Simulation summary

| crystal | case | functional | remark | passivation reaction energy (negative if exothermic) exchanging atoms with black P and Si (Fermi level at mid-gap of Si) [eV] |
|---|---|---|---|---|
| Si dangling bond (backed by three Si) with P in place of the Si near the interface of nitrided SiO2 on Si(001) | 1.4 Å into the Si from interface 1 | HISS | one site in one model; not checked against measurements | -1.51 |